First-principles data

1. monoclinic Cr2Ta2C3 (C2/m), (31-1) face: DFT-r2SCAN (remark: on (31−1), with the saddle 0.23 eV below the gas) r2SCAN H2O(g) dissociative chemisorption barrier 0.00 eV